DFT results

HSE06 gives the (100) face of Ni2HfGe2 (P4/nmm) (7.5 Å slab) (remark: doubtful: it includes the strain energy of another functional's geometry) a surface formation energy of 1.68 J/m2.
PBEsol predicts that a neutral Sr vacancy in LiSr4B3N6 (Im-3m) (28-atom cell) (remark: doubtful: the moment doesn't fit the electron count, so bands are partly filled on this k-mesh) has a calculated widest band gap in the vicinity of the Fermi level of 2.235 eV and a calculated gap between the highest occupied and lowest unoccupied levels of 0.000 eV.
PBEsol gives Ag substituting for Cd in CdSe (Fm-3m) (1 in 16) a D(E) averaged from about 0.4 eV below to about 0.4 eV above EF of 0.331 states/eV per atom.
HISS+SOC predicts that the (110) face of ordered Rb0.2Na0.8I (C2/m) (8.8 Å slab) has a calculated band-gap energy of 4.49 eV.
HISS gives the (001) face of MnFeGe (Pnma) (11.2 Å slab) a D(E) averaged from about 0.2 eV below to about 0.2 eV above EF of 0.310 states/eV per atom, a spin polarisation in the vicinity of the Fermi level of 5.39 % and a highest spin magnetic moment among all atomic sites of 4.107 μB.
r2SCAN predicts that CsTcF6 (R-3m) has an a of 7.950 Å, a cell length c of 7.935 Å, a volumetric mass density of 3.955 g/cm^3, a mean nearest-neighbor separation of 2.027 Å and an average distance from Cs to its 12 nearest neighbors of 3.162 Å.
r²SCAN+rVV10 predicts that MnFe3B4 (Pmm2) has a D(E) averaged from about 0.4 eV below to about 0.4 eV above EF of 0.420 states/eV per atom, a spin polarisation in the vicinity of the Fermi level of -32.52 % and a highest spin magnetic moment among all atomic sites of 2.496 μB.
r2SCAN predicts that the neutral Al vacancy in ScRhGaAl4 (P4/mmm) (28-atom supercell) has an average outward displacement of the defect's nearest neighbors of -0.039 Å and a largest atomic shift in the host crystal of 0.230 Å.